Computed values

According to HSE06 hybrid DFT, a nearest-neighbor Mg_Hf–H_i pair in monoclinic hafnium oxide (P21/c) (charge 0, spin 1/2, about C1 symmetry, nucleus: O with 1 H at 1.69 Å, 2 Hf at 2.06 to 2.10 Å and 1 Mg at 2.11 Å, 2.7 Å from the atom with the most spin) (remark: this charge is never the stable one) has a net p spin on the atom (in its PAW sphere) of 0.030 electrons.

According to ωB97X-D3(BJ), gaseous (CF3CO)2O⁻ (doublet, anion of: trifluoroacetic anhydride) has a least positive Hirshfeld charge on one F atom of -0.13 e, a most positive Hirshfeld charge on one F atom of -0.09 e, a least positive Hirshfeld charge on one C atom of -0.05 e, a most positive Hirshfeld charge on one C atom of 0.20 e, a least positive Hirshfeld charge on one O atom of -0.37 e and a most positive Hirshfeld charge on one O atom of -0.17 e.

According to HSE06 hybrid DFT, the Ga_i defect in β-gallium oxide (C2/m) (total spin moment of 1 μB in the +2 charge state and 0 μB in the +1 charge state) (remark: one charge is never the lowest (negative U)) has a mass-weighted displacement ΔQ between the charge states (+2/+1) of 2.75 amu^½ Å and a largest displacement of an atom between the charge states (+2/+1) of 0.23 Å.

At the transition-state theory on optB88-vdW//r²SCAN+rVV10 level, the reaction Ru(tmm)(CO)3 → Ru(tmm)(CO)2* + CO* (Ru(tmm)(CO)3 = tricarbonyl(trimethylenemethane)ruthenium) at a full inhibitor layer of pyridine (bound by pyridine → C5H4N* + ½ H2; 4.6 per nm²) on clean Mo(110) surface (cell footprint 1.54 nm², gas pressure set to 10 Pa) (remark: not checked against measurements; from a constrained structure, not a true saddle; the final products' energy is unknown; with estimated vibrations) shows a log10 of the net rate per site in s⁻¹, ignoring competing reactions (150 °C) of -31.4, a log10 of the net rate per site in s⁻¹, ignoring competing reactions (250 °C) of -26.0 and a log10 of the net rate per site in s⁻¹, ignoring competing reactions (350 °C) of -22.2.

According to r²SCAN+rVV10//rev-vdW-DF2, the reaction Si(CH3)3(OC(CF3)(CHC(CF3)(O)))* → hfac* + Si(CH3)3* on Ru(0001) (hfac: hexafluoroacetylacetonate) (remark: the same calculation in rev-vdW-DF2 missed its lab check) has an activation barrier from the adsorbed reactant of 0.96 eV and an energy of the transition state relative to the gas-phase reactant of -2.57 eV.

According to RPBE, interstitial F at the coincidence interface of Al-terminated θ-CuAl2(001) with TiN(001) (area per solute 0.72 nm², supercell with 1:4 surface cells, rotation angle 0°, in-plane strains in TiN of 0.3% and 0.3%) (remark: the same calculation in r2SCAN missed its lab check; an idealized interface, with no sites tried inside the TiN) has a Rice-Wang change in the work of separation per solute atom (negative if embrittling) (solute on the CuAl2 fracture surface) of -0.75 eV.

According to HSE06 on r²SCAN+rVV10 geometries, polar orthorhombic (Pca21) HfO2 with Al on 6.25% of the cation sites and compensating vacancies on 1.56% of the O sites, with the dopants filling adjacent cation planes in turn, normal to the polar phase's b axis (stress-free, Hf30Al2O63 cell, uniform polarization reversal with the polar and spacer layers swapping roles) (remark: another path to the same state is lower) has a computed band gap (at the transition state) of 5.65 eV.

At the DD-PBE0 level, O interstitial defect in amorphous InGaZnO4 (at a site where it rests at charge 0 as a peroxide ion, with O bonded to Ga at 2.04 Å, Zn at 2.16 Å, In at 2.27 Å, and O bonded to Ga at 2.06 Å, Ga at 2.15 Å, In at 2.42 Å) (remark: a learned potential made the glass; not checked against measurements, and a related check on crystals missed; a single hole may be bound too weakly; one site in one model) shows a transition level below conduction band (0/-1) of 0.92 eV, a transition level below conduction band (-1/-2) of 1.53 eV, a transition level above valence band (0/-1) of 2.61 eV and a transition level above valence band (-1/-2) of 2.00 eV.

According to ωB97M-V, the gas-phase reaction Pd(hfac)2 + H2 → PdH(hfac) + Hhfac (hfac: hexafluoroacetylacetonato) (remark: not checked against measurements; the saddle lies below the separated products; oxidative addition wasn't searched) has an activation enthalpy at 298 K (one step, from separated reactants) of 95.8 kJ/mol, a Gibbs energy of activation at 298 K and 1 bar (one step, from separated reactants) of 123 kJ/mol, a Gibbs energy of activation at 500 K and 1 bar (one step, from separated reactants) of 144 kJ/mol, a Gibbs energy of activation at 700 K and 1 bar (one step, from separated reactants) of 165 kJ/mol and an activation entropy at 298 K and 1 bar (one step, from separated reactants) of -93 J/(mol K).

According to ωB97M-V//ωB97X-D3(BJ), the gas-phase abstraction MoH2Cp2 + O → MoHCp2 + OH (remark: this method missed its lab check on activation energies) has an activation enthalpy at 298 K (from separated reactants, triplet path) of -116.5 kJ/mol.

According to RPBE, B_i migration in orthorhombic nickel monosilicide (Pnma) (path: the lowest for long-range travel along one line) (remark: a rival form or path lies close; not checked against measurements) has a migration volume (positive if pressure raises the barrier) of 4.5 Å³, a slope of the migration barrier with tensile biaxial strain in the (001) plane of -23 meV/% and a slope of the migration barrier with tensile strain under uniaxial stress along [100] of -28 meV/%.

According to r2SCAN meta-GGA, Ta at a Σ = 5 (001) twist boundary in fcc Rh (1 solute atom per 0.72 nm²) (remark: only its sign was checked against measurements) has a Rice-Wang change in the work of separation per solute atom (negative if embrittling) (solute at its most stable site on either fracture surface) of -0.24 eV and a change in the work of separation per area (solute at its most stable site on either fracture surface) of -0.05 J/m².

At the PBEsol on r²SCAN geometries level, Hf on Cu's site at the coherent twin boundary on (111) in Cu (Fm-3m) (remark: not checked against measurements) shows a segregation energy (on the site nearest the fault plane, negative if bound) of 0.005 eV and a segregation energy (on the lowest site near the fault, negative if bound) of -0.024 eV.

At the HSE06 ΔSCF on r²SCAN geometries level, an O atom (of a hydroxyl; neighbours In at 2.22 Å (which has 5 O), In at 2.30 Å (6 O), In at 2.45 Å (6 O); H at 0.986 Å; 0.99 Å from the defect) at interstitial H (charge +1; as a hydroxyl; nearest metals In at 2.6 Å, Ga at 2.6 Å, In at 2.6 Å, Ga at 2.6 Å and In at 2.9 Å) in amorphous In-Ga-Zn-O (In:Ga:Zn = 2:1:1) (remark: a learned potential made the glass; includes a lasting rearrangement of the glass; without the cell's charged background, about 0.2 eV higher per unit of positive charge) shows a core-level O 1s binding-energy shift (relative to its element's mean in the defect-free film) of 1.26 eV.

At the HSE06 hybrid DFT level, monoclinic Hf0.5Zr0.5O2, space group P21/c, with Gd on 12.5% and Nb on 12.5% of cation sites (zero pressure, one Hf12Zr12Gd4Nb4O64 SQS) (remark: not checked against measurements; 4f levels left out) shows a computed band gap (counting any defect levels) of 4.49 eV.

According to r2SCAN meta-GGA, an In atom (bonded to 6 O; 3.24 Å from the defect) at an O vacancy holding one H (charge -1; as H on metal; the missing O was bonded to 3 In; nearest metals In at 1.8 Å, In at 1.9 Å, In at 2.1 Å, Ga at 3.5 Å and In at 3.7 Å) in amorphous In-Ga-Zn-O (In:Ga:Zn = 3:1:1) (remark: such values missed their lab check, which had only other elements; a learned potential made the glass; it may ionize in a larger cell; metals trap two of the electrons, and in HSE06 such forms are almost never as stable as charge +1) has a quadrupole coupling C_Q of ¹¹⁵In of -165 MHz and a field-gradient asymmetry η of 0.80.

According to B3LYP-D4/C-PCM with no outer waters, aqueous-phase [Cu(H3SiO4)(OH)(H2O)3] (square pyramidal, doublet, ligand bound by 1 O, protonated at O ×3; ligand, in any protonation state: silicate) has a bond length from Cu to the ligand's O of 1.947 Å, a bond length from Cu to hydroxide of 1.928 Å, a shortest bond length from Cu to water of 2.062 Å and a longest bond length from Cu to water of 2.416 Å.

According to rev-vdW-DF2 with HSE06 band edges, the Ca_Zn defect in zinc orthostannate (P4122) (4c site, 4 oxygen neighbours, average distance 1.99 Å, chemical potentials fixed at the pure-element values) (remark: not checked against measurements) has a formation energy with Fermi level in mid gap of -2.94 eV and a most stable charge with Fermi level in mid gap of 0.00 e.

According to ωB97M-V/C-PCM//B3LYP-D4, the aqueous cleavage of the Si-O bond of Si(OSi(OH)3)2(OH)-OSi(OH)3 (a cluster model of SiO2) by HF with H3O⁺ (associative mechanism, 3 additional explicit waters, preformed etchant complex at 1 mol/L) (remark: this method missed its lab check) has a Gibbs energy barrier at 25 °C (largest rise from the reactants or any minimum reached first) of 69.7 kJ/mol and a log10 of the Eyring rate per bond in s⁻¹ (25 °C, 1 mol/L of preassociated etchant) of 0.6.

According to r²SCAN+rVV10, Ta(NMe2)5 adsorbed on hydroxylated anatase TiO2(001), with 4.7 terminal OH per nm² (molecular adsorption, coverage 0.78 nm⁻²) (remark: the gap nearly closes, so it's sensitive to the cell and method; the real surface's reconstruction is left out; at best metastable, as a reacted form is lower in r2SCAN+rVV10) has a net Bader charge on the adsorbate of 0.11 e and a vacuum level shift on adsorption of -0.52 eV.

According to ωB97X-D3(BJ), gaseous Zn(NEt2)2 (name: bis(diethylamido)zinc) has a Zn-N distance (center to ligand) of 1.814 Å and a N-Zn-N angle of 180 degrees.

At the DFT (PBEsol) level, wurtzite-structure GaN with 6.25% cation-site occupancy by silicon and 2.08% charge-compensating metal-site vacancies (zero pressure, one Ga44Si3N48 SQS) (remark: not checked against measurements) shows a lattice constant a of 3.167 Å and a lattice constant c of 5.165 Å.

At the r2SCAN meta-GGA level, a nearest-neighbor Al_Ge–F_i pair in diamond-cubic germanium (Fd-3m) (at the measured lattice, charge -2, atom: F with 1 Al at 1.80 Å, part of the defect) shows a Bader charge of F (ground state) of -0.93 e.

At the DFT (PBEsol) level, the Sc_C defect in diamond (carbon) (charge state -1) (remark: from a small supercell, whose images affect the defect strongly) shows an on-site force constant of Sc (in any direction) of 30.8 eV/Å².

At the harmonic transition-state theory on r²SCAN+rVV10//rev-vdW-DF2 level, SiClOC(CH3)(CHC(CH3)(O))* → SiOC(CH3)(CHC(CH3)(O))* + Cl* on Si-terminated NiSi2(111) (remark: the same calculation in rev-vdW-DF2 missed its lab check on barriers) shows a log10 of the forward rate constant in s⁻¹ (200 °C) of 3.9, a log10 of the forward rate constant in s⁻¹ (300 °C) of 5.4, a log10 of the forward rate constant in s⁻¹ (400 °C) of 6.5 and a log10 of the backward rate constant in s⁻¹ (300 °C, per site at unit coverages) of 5.2.

At the r2SCAN meta-GGA level, an O atom (bonded to 3 In and 1 Ga; 3.84 Å from the defect) at an O vacancy (charge +2; the missing O was bonded to 3 In and 1 Ga; nearest metals In at 2.2 Å, Ga at 2.3 Å, In at 2.5 Å, In at 2.6 Å and Ga at 3.8 Å) in amorphous indium-gallium oxide (1:1 In:Ga) (remark: such values missed their lab check; a learned potential made the glass) shows a quadrupole coupling C_Q of ¹⁷O of 3.68 MHz and a field-gradient asymmetry η of 0.42.

According to ωB97X-D3(BJ), gaseous Rh(CH3O)(CO)2 has a dipole moment of 0.38 D.

At the PBE0-D3(BJ) level, gaseous AsH2(nPr) shows a As-H distance (centre to ligand) of 1.522 Å, a As-C distance (centre to ligand) of 1.973 Å, an intrinsic atomic orbital charge on the central As of 0.20 e and a Bader charge on the central As of 0.81 e.

At the scalar-relativistic r²SCAN level, a neutral Ga atom interacting with a neutral Pb atom in vacuum (lowest-energy electronic solution found, vs. two non-interacting atoms) (remark: not checked against measurements; lacks spin-orbit coupling, which matters here) shows an interaction energy (1.1 Å apart) of 133.7 eV, an interaction energy (1.2 Å apart) of 84.31 eV, an interaction energy (1.3 Å apart) of 53.67 eV, an interaction energy (1.4 Å apart) of 34.31 eV, an interaction energy (1.5 Å apart) of 21.86 eV and an interaction energy (1.6 Å apart) of 13.75 eV.

At the r²SCAN+rVV10 level, the band of the Si-H stretch of SiH bonded to Ge and two Si (one mode per cell) at the reacting site after the step H* + H* → H2(g) (at two bonded surface atoms (Si-H and Ge-H)) on H-covered Si(110) (1.3 nm² cell) (remark: the product may have lower forms) shows a mean length of the stretching bonds of 1.497 Å and a Cartesian force constant between the bond's two atoms (along the bond) of 15.6 eV/Å².

At the RPBE//rev-vdW-DF2 level, the reaction Al(C2H5)2(EtCp)* → Al(C2H5)(EtCp)* + C2H5* on Al-terminated RuAl(100) shows an activation barrier from the adsorbed reactant of 0.44 eV and an energy of the transition state relative to the gas-phase reactant of 0.54 eV.

According to scalar-relativistic ωB97M-V, a neutral S atom interacting with a neutral Hg atom in vacuum (collision: head-on, energy: CM frame, electronic state: lowest found) (remark: not checked against measurements) has a distance of closest approach (at 1 eV) of 1.892 Å, a distance of closest approach (at 3 eV) of 1.772 Å, a distance of closest approach (at 10 eV) of 1.574 Å, a distance of closest approach (at 30 eV) of 1.346 Å, a distance of closest approach (at 100 eV) of 1.074 Å and a distance of closest approach (at 300 eV) of 0.842 Å.